First-principles data

Formula	System	Theory	Remark	Change in transition-state energy from the clean surface, with both energies relative to the gas [eV]
elementary step CH3CH2I(ad) → CH2CH2I(ad) + H(ad) on acac-modified Ru(0001) (ligand density 2.5 nm⁻²)	1.59 nm² cell, acac: acetylacetonate	rev-vdW-DF2	this method missed its lab check on clean surfaces' barriers; the barrier may be too high, as the path starts above the reactants' lowest state; the clean surface's cell may differ in width; the clean surface's value is doubtful	1.93
reaction IrCp(CO)2* + O* → IrCp(CO)* + CO2* on Ir(111) precovered with 7.4 O per nm²	slab cell with a surface area of 1.61 nm²	r²SCAN+rVV10//rev-vdW-DF2	the same calculation in rev-vdW-DF2 missed its lab check on clean surfaces' barriers; the barrier may be far too high, as the path may not begin at the reactant's lowest pose; it binds differently on the clean surface; the clean surface's cell may differ in width; the clean surface's value is doubtful	2.27
the reaction Mo((CH3)3CN)2(N(CH3)2)2* → Mo((CH3)3CN)2(CH3NCH2)(N(CH3)2)* + H* on Mo(321) precovered with 9.0 NH per nm²	1.67 nm² cell	RPBE//rev-vdW-DF2	the layer rearranges into a higher form than its reference, and a lower one may exist; the search may have missed a lower arrangement of the layer; the clean surface's value is doubtful	1.23
reaction Rh(cod)(Cp)* + O* → Rh(Cp)* + cyclo[CH(O)CH2CH2CHCHCH2CH2CH]* on Rh(111) precovered with 5.1 O per nm²	1.57 nm² cell, cod: 1,5-cyclooctadiene	r²SCAN+rVV10//rev-vdW-DF2	the same calculation in rev-vdW-DF2 missed its lab check on clean surfaces' barriers; the barrier may be too high, as the path starts above the reactants' lowest state; the clean surface's value is doubtful; only an estimate, as no saddle converged; the slab's lower magnetic state isn't used; the clean surface's cell may differ in width	2.64